Calculated properties

With r²SCAN, we obtain for Mg<sub>4</sub>LaZn<sub>3</sub> (P4/mmm) a formation energy of -0.2 eV/atom.
With HISS, we obtain for ZnHfN<sub>2</sub> (P3m1) a theoretical smallest direct gap of 4.554 eV.
Calculations on rock-salt CaTe (Fm-3m) with GGA-PBEsol yield a lattice constant a of 6.300 Å, a density of 4.455 g/cm³, a mean distance to the nearest neighbour of 3.150 Å, a shortest distance from Te to its first shell of neighbours of 3.150 Å and a longest distance from Te to its first shell of neighbours of 3.150 Å. When CaTe (Fm-3m) is measured, a = 6.34 Å (rock-salt, 298 K) and the density is 4.33 g/cm³ (B1).
With r²SCAN, we obtain for HfNi4 (I4/m) (on the lattice of TaNi4) a lowest optical phonon at the zone centre (negative if imaginary) of 161.4 cm⁻¹.
With HSE, we obtain for Ag<sub>2</sub>YInI<sub>6</sub> (R3) a formation energy of -0.9 eV/atom.
Calculations on ordered In<sub>0.2</sub>Al<sub>0.8</sub>N (R-3m) ((0001) plane strained biaxially by +1.6%) with r²SCAN yield a lowest optical phonon at the zone centre (negative if imaginary) of 119.1 cm⁻¹, a mean lattice thermal conductivity at 300 K of 12.64 W/(m K), a lattice thermal conductivity across the c axis at 300 K of 14.37 W/(m K), a lattice thermal conductivity along the c axis at 300 K of 9.161 W/(m K) and a mean lattice thermal conductivity at 300 K with a single isotope of each element of 12.65 W/(m K).
Calculations on orthorhombic Sb<sub>2</sub>Se<sub>3</sub> (ε = +2% along [001], all other strain components zero) with r2SCAN+D3(BJ) yield a lowest optical phonon at the zone centre (negative if imaginary) of 17.05 cm⁻¹.
With HSE06+D3, we obtain for gamma-GaSe (R3m) a lowest optical phonon at the zone centre (negative if imaginary) of 58.96 cm⁻¹.
Calculations on Ag<sub>2</sub>Pt<sub>5</sub>Cu (I4/mmm) with r2SCAN+SOC yield a volume of 15 Å³/atom.
With DD-r2SCANH, we obtain for Lu<sub>2</sub>S<sub>2</sub>Te (Immm) a theoretical smallest direct gap of 3.270 eV.
Calculations on InBN<sub>2</sub> (P-4m2) (uniaxial [001] strain of -1.5%) with LDA+SOC yield a theoretical band gap of 0.9 eV.
Calculations on Fe<sub>4</sub>Cu<sub>5</sub> (I4/mmm) with GGA-PBEsol yield a lowest optical phonon at the zone centre (negative if imaginary) of 109.9 cm⁻¹.
With GGA-PBEsol, we obtain for K<sub>2</sub>AgSbO<sub>4</sub> (I-4) ((001) plane strained biaxially by -1%) a lowest optical phonon at the zone centre (negative if imaginary) of -46.66 cm⁻¹.
With r²SCAN, we obtain for B<sub>5</sub>N<sub>4</sub>Sb (I-4) a formation energy of -0.1 eV/atom.
Calculations on BaAg<sub>2</sub>SnS<sub>2</sub>Se<sub>2</sub> (C2) ((001) plane strained biaxially by -2%) with HSE yield a theoretical band gap of 1.1 eV.
With r²SCAN, we obtain for B2 PdCu (at 16 GPa) (remark: without LO-TO splitting) a highest zone-center phonon of 251 cm-1.
With MACE-MPA-0 (machine-learned potential), we obtain for Hg<sub>4</sub>CdSe<sub>4</sub>Te (Imm2) (fixed Hg<sub>4</sub>ZnSe<sub>4</sub>Te cell) a lowest optical phonon at the zone centre (negative if imaginary) of 11.44 cm⁻¹.
Calculations on Ge<sub>5</sub>Si<sub>2</sub>C (P3m1) (uniaxial [11-20] strain of -1.5%) with SevenNet-0 (machine-learned potential) yield a lowest optical phonon at the zone centre (negative if imaginary) of 48.97 cm⁻¹.
With r2SCAN+D3(BJ), we obtain for C<sub>2</sub>BiO<sub>3</sub> (C2/m) ((100) plane strained biaxially by -0.8%) a volume of 14 Å³/atom.
Calculations on ZnTi (P-6m2) with HSE yield a theoretical band gap of 0.0 eV.
With optPBE-vdW, we obtain for Ta<sub>2</sub>P<sub>3</sub> (P-6m2) a density of states within about 0.2 eV of the Fermi level of 0.662 states/eV per atom, a shear modulus (Hill average) of 76.92 GPa, a Young's modulus (Hill average) of 195.3 GPa, an elastic constant C11 of 194.6 GPa, an elastic constant C12 of 57.75 GPa and an elastic constant C13 of 132.8 GPa.
Calculations on Y3AgZn2 (P-3m1) with r²SCAN yield a density of 6.058 g/cm³, a mean distance to the nearest neighbour of 3.077 Å, a lattice constant a of 5.072 Å, a lattice constant c of 6.219 Å and a mean distance from the Ag site to its 8 nearest neighbours of 3.114 Å.
Calculations on ordered AlAs<sub>0.8</sub>Sb<sub>0.2</sub> (R3m) with DFT-LDA yield a hole mass (harmonic mean over directions) of 0.275 m_e.
With WC, we obtain for Nb<sub>3</sub>Co (Pm-3n) a theoretical band gap of 0.0 eV.